{"formula": "substitutional P on Al sites at the θ-CuAl2 (101)[010] symmetric tilt boundary", "case": "with 4.34 solute atoms per square nanometre", "xc": "r²SCAN", "remark": "a lower structure of the clean boundary exists", "nearest-neighbour P–Cu spacing (minimum) [Å]": 2.31, "nearest-neighbour P–Al spacing (minimum) [Å]": 2.38, "phosphorus solute charge by Bader partitioning [e]": -1.89, "extra boundary-normal displacement of the grains compared with the clean boundary (positive = expansion) [Å]": 0.05}